Simulation summary

crystal  symmetry  functional  computed bandgap [eV]
Li₂TeS₄  I4̄2m  vdW-DF2  0.9